At the LAK level, Al3B2N4P (Imm2, orthorhombic) shows a calculated energy gap of 0.00 eV.